Br<sub>2</sub>Pd in C2/c / r2SCAN+rVV10 / m*<sub>DOS</sub> (electrons) 1.4 m0 / effective density of states at the conduction band edge at 300 K 4.3e+19 cm^-3 / ΔE to next CB 0.00 eV / effective mass (holes) 1.7 m0 / m<sub>h</sub>* (DOS) 1.8 m0 / effective density of states in the valence band at 300 K 6.1e+19 cm^-3
Cl<sub>2</sub>H<sub>2</sub>Zn in P4<sub>2</sub>/mmc / r2SCAN+rVV10 / m* of holes parallel to the (001) plane 1.9 m0
CaYZn<sub>2</sub> in Fm-3m / r2SCAN meta-GGA / volume 23.1 Å^3/atom
YPO4 in P21/c / r2SCAN shifted to the HSE06 gap / refractive index along the b axis at 589 nm 1.77 / n(589 nm, E ⊥ ab) 1.78 / refractive index along the a axis at 589 nm 1.81 [measured: YPO4 (xenotime, I41/amd): refractive index = 1.721 (at 589 nm, in the basal plane, natural mineral)]
Ga<sub>5</sub>Ni<sub>2</sub>Ti<sub>4</sub> in P2/m / r2SCAN meta-GGA / modulus of rigidity 72.2 GPa / Young's modulus E 183 GPa / Poisson's ratio (μ) 0.27 / ρ 6.70 g/cm3 / B 129 GPa / universal anisotropy index A^U 0.31
As<sub>2</sub>AuO<sub>7</sub>Sc in C2 / HSE06 hybrid DFT / computed minimum direct band gap 3.71 eV / computed E<sub>g</sub> (with SOC) 2.95 eV / computed minimum direct band gap with spin-orbit coupling 3.39 eV
Ge<sub>2</sub>Ni<sub>2</sub>PtRh in P4mm / r2SCAN meta-GGA / n(Ni 3d) per atom summed over filled states 8.9 / centre of gravity of the occupied Ni 3d states with respect to the Fermi energy -1.92 eV / n(Rh 4d) per atom summed over filled states 8.5 / centre of gravity of the occupied Rh 4d states with respect to the Fermi energy -2.28 eV / n(Pt 5d) per atom summed over filled states 9.0 / centre of gravity of the occupied Pt 5d states with respect to the Fermi energy -3.59 eV
Br<sub>2</sub>ClGeRb in P4/mmm / r2SCAN+rVV10 / Ge–Cl nearest-neighbor distance 2.59 angstrom / Ge–Br nearest-neighbor distance 2.73 angstrom / Rb–Br nearest-neighbor distance 3.76 angstrom